Simulation summary

| Compound | Space group | Case | Functional | Remark | Result |
|---|---|---|---|---|---|
| the gas-phase reaction Nb((CH3)3CN)(N(CH3)2)3 → Nb(N(CH3)2)3 + (CH3)3CN | - | - | ωB97M-V//PBE0-D3(BJ) | not checked against measurements; unsure, as CCSD(T) disagrees; a species has a lower, rearranged form | ΔH_rxn at 298 K 538.2 kJ mol⁻¹ |
| amorphous oxide with a metal composition of In:Ga:Zn = 2:1:1 | - | Zn atom (bonded to 4 O; 3.42 Å from the defect) at interstitial H (charge +1; as a hydroxyl; nearest metals Ga at 2.5 Å, Zn at 2.6 Å, In at 2.7 Å, Zn at 2.8 Å and In at 3.0 Å) | LAK on r2SCAN geometries | such values missed their lab check; a learned potential made the glass; includes a lasting rearrangement of the glass; the sign means little, as η is near 1 | C_Q(⁶⁷Zn) 27.4 MHz |
| α-cristobalite SiO2(101) with 4.9 single silanols per nm² | - | band of the Si-O stretch of O bonded to Hf and Si (mixed with the Hf-O stretch of O bonded to Hf and Si; one mode per cell) at the reacting site before the step Hf-O-H* + HfCl4 → Hf-O-HfCl3* + HCl (earlier: HfCl4 binds at O-H and loses Cl as HCl, then H2O replaces the grafted group's Cl with OH, releasing HCl (three times)), 1.6 nm² cell | DFT-PBEsol | not checked against measurements; rough, from few k-points | IR band intensity per simulation cell (sum over both field directions parallel to the surface) 32 km/mol |
| gas-phase reaction TeMe(hmds) → TeMe + hmds | - | hmds: bis(trimethylsilyl)amido | ωB97M-V//PBE0-D3(BJ) | not checked against measurements; spin-orbit coupling is treated only roughly | bond dissociation energy at 298 K (as an enthalpy) 236.4 kJ mol⁻¹; reaction free energy at 298 K and 1 bar 178 kJ mol⁻¹; reaction free energy at 500 K and 1 bar 137 kJ mol⁻¹; reaction free energy at 700 K and 1 bar 98 kJ mol⁻¹ |
| carborundum | P6₃mc, #186 | (011̄2) cleavage, 4H polytype, a cut that shares one atomic plane's atoms between the two sides, with C outermost on both sides | DFT-r2SCAN | this cut was chosen for its relaxed work, and a flat one may break fewer bonds | rigid-body separation energy E_sep at a crack opening of 1.05 Å 6.282 J/m²; rigid-body separation energy E_sep at a crack opening of 1.4 Å 7.802 J/m²; rigid-body separation energy E_sep at a crack opening of 1.9 Å 8.719 J/m²; rigid-body separation energy E_sep at a crack opening of 2.6 Å 8.980 J/m²; rigid-body separation energy E_sep at a crack opening of 3.6 Å 9.233 J/m² |
| the reaction C2H5* → CH3CH* + H* on Al-terminated RuAl(100) | - | - | optB88-vdW//rev-vdW-DF2 | the same calculation in rev-vdW-DF2 missed its lab check | activation energy from the adsorbed reactant 1.96 eV |
| gas-phase ion-pair formation e⁻ + InMe(SiH3) → InMe⁺ + SiH3⁻ + e⁻ | - | - | ωB97M-V//ωB97X-D3(BJ) | not checked against measurements | reaction threshold energy from thermochemistry at 0 K 7.09 eV |
| AlMe2Cl adsorbed on bare amorphous InGaZnO4 | - | coverage 0.86 per nm², intact | ωB97M-V//r2SCAN+rVV10 | not checked against measurements; one small patch, and a learned potential made the glass; at best metastable, as a reacted form is lower in r2SCAN+rVV10 | ΔE_ads relative to ½ [Al(CH3)2Cl]2(g) -2.36 eV |
| tausonite (strontium titanium trioxide) | - | interstitial As atom | r2SCAN with HSE06 band edges | a lower state may be missing | ZPL energy for hole capture by the -1 charge state 2.68 eV; relaxation energy for hole capture in charge state -1 0.68 eV; mean phonon energy Eph for capture of a hole by the -1 charge state 65 meV; lower-bound Huang-Rhys factor for capture of a hole by the defect with charge -1 10.5; classical barrier height Eb for nonradiative h⁺ capture at q = -1 1.47 eV; emission bandwidth at 300 K for hole capture by a center of charge -1 0.54 eV |
| Zn-doped wurtzite BeO with Zn on 4.17% of cation sites | - | stress-free, one quasi-random Be46Zn2O48 cell | DFT (LDA) | not checked against measurements | a-axis lattice constant 2.688 Å; c-axis lattice constant 4.367 Å |
| gaseous SiHFI | - | name: fluoroiodosilyl radical | ωB97M-V without VV10//ωB97X-D3(BJ) | - | μ_tot 1.11 D |
| amorphous oxide of Ga and Zn in the atomic ratio 5:1 | - | Ga atom (neighbours O at 1.81, 1.82, 1.82 and 1.93 Å; nearest metal Ga at 2.87 Å; 3.09 Å from the defect) at an O vacancy holding one H (charge 0; as H on metal; the missing O was bonded to 2 Ga and 1 Zn; nearest metals Ga at 1.8 Å, Ga at 2.0 Å, Zn at 2.4 Å, Ga at 3.1 Å and Ga at 3.1 Å) | DFT-r2SCAN | not checked against measurements; a learned potential made the glass; this method's Ga and In couplings were 30 to 70% too small in two measured radicals; the isotropic part lacks core polarization; this form is never the stable one in HSE06 | Ga-69 isotropic HFCC -33.8 MHz; ⁶⁹Ga hyperfine tensor principal component with the smallest absolute value -33.0 MHz; ⁶⁹Ga HFC tensor principal value of intermediate magnitude -33.6 MHz; ⁶⁹Ga HFC tensor principal value of greatest magnitude -35.0 MHz |
| Sb_Si at the (101) twin boundary of MnP-type NiSi | - | substituting on the most open Si site, one solute atom per 1.01 nm² | DFT-r2SCAN | not checked against measurements | solute segregation energy, referenced to a substitutional site in bulk NiSi (negative values favour segregation) -0.76 eV |
| C diffusion in bulk hcp Ru | - | - | DFT-PBEsol | the same calculation in r2SCAN missed its lab check | migration barrier of the interstitial C 1.58 eV |
| diamond cubic Si | Fd-3m | C on Si's site next to interstitial H, net spin 1 μB at charge 0 and 0 μB at charge -1 | DFT-HSE06 | - | E(1-/0) - E_VBM 1.11 eV; E_CBM - E(1-/0) 0.03 eV |
| wurtzite Zn0.67Mg0.33O with Li on 4.17% of the cation sites and compensating vacancies on 2.08% of the O sites | - | stress-free, one quasi-random Zn30Mg16Li2O47 cell | DFT-r2SCAN | not checked against measurements | kt^2 13.6 % |
| a free-standing (100) film of 2 cation layers cut from polar orthorhombic (Pca21) Hf0.5Zr0.5O2 | - | polar axis c, Hf and Zr in alternate planes, in-plane lattice relaxed, with areas as cut, bare, faces named by its polarization as cut | PBEsol on r2SCAN+rVV10 geometries | not checked against measurements | parent bulk phase energy with the monoclinic (P21/c) bulk set to zero 55.2 meV per cation |
| gas-phase silylation Al(CH3CH(CH3)O)(CH3)2 + Si2H6 → Al(CH3CH(CH3)O)(SiH3)(CH3) + SiH3CH3 | - | - | r2SCAN-D4//ωB97X-D3(BJ) | not checked against measurements | ΔH‡(298 K) relative to separated reactants on the singlet surface 123.0 kJ mol⁻¹ |
| SiPh(OMe)3 adsorbed on bare Cu2O(111) | - | coverage 0.81 per nm², intact | r2SCAN+rVV10 | the surface is metastable, as it has a lower form | net atoms-in-molecules (Bader) charge on the adsorbate 0.16 e; change in vacuum level on adsorption -1.17 eV |
| H interstitial near the amorphous HfO₂/amorphous InGaZn₄O₇ interface | - | 0.7 Å into the amorphous HfO2 from interface 2, bonded to 1 O at charge +1, bonded to 1 In + 1 Zn at charge -1, Fermi level at the VBM of amorphous InGaZn4O7, against H2 molecules | DFT-r2SCAN | one site in one model; not checked against measurements | ΔHf (q = +1) -2.69 eV |
| SiBrI_ads → SiI_ads + Br_ads on silicon-terminated tetragonal WSi₂(112) | - | - | r2SCAN+rVV10//rev-vdW-DF2 | the same calculation in rev-vdW-DF2 missed its lab check | activation energy from the adsorbed reactant 0.29 eV |
| amorphous oxide of In and Zn in the atomic ratio 2:1 | - | O atom (bonded to 2 In and 2 Zn; 2.80 Å from the defect) at an O vacancy holding one H (charge +1; as H on metal; the missing O was bonded to 2 In and 2 Zn; nearest metals In at 2.1 Å, Zn at 2.2 Å, Zn at 2.6 Å, In at 2.6 Å and Zn at 3.3 Å) | LAK on r2SCAN geometries | such values missed their lab check; a learned potential made the glass | oxygen-17 quadrupolar coupling C_Q -2.34 MHz |
| cubic diamond (carbon) | - | substitutional Al impurity, net spin 2 μB at charge +1 and 1 μB at charge 0 | DFT-HSE06 | - | E(0/1+) - E_VBM 0.07 eV; E_CBM - E(0/1+) 5.23 eV |
| RuH(CO)⁻ formation through loss of neutral CO in DEA to gaseous RuH(CO)₂ | - | - | B2GP-PLYP-D3(BJ)//ωB97X-D3(BJ) | not checked against measurements; a ground state's spin is unsure; spin-contaminated | reaction threshold energy from thermochemistry at 0 K 0.67 eV |